DFT results

r2SCAN with spin-orbit coupling predicts that monoclinic RbHf2AsS3 (Pm) has a r2SCAN+SOC band gap of 0.59 eV.